Crystal  Space group  System  Method  Result
SnGeSiN$_4$  Cm, #8  -  DFT-PBEsol  conduction-band effective mass 0.28 mₑ
ThP  Pm-3m  -  PBEsol+SOC  average DOS within approximately ±0.2 eV of the Fermi level 0.747 states/eV per atom; Fermi velocity averaged over the Fermi surface 5.049 10⁵ m/s
Pb$_7$Bi$_4$Se$_{13}$  C2/m, #12  -  r²SCAN+rVV10  conduction-band effective mass 0.16 mₑ
lithium niobite (LiNbO$_2$)  P6$_3$/mmc, #194  -0.5% biaxial strain parallel to (0001)  DFT-PBE  static dielectric constant ε$_0$ 15.5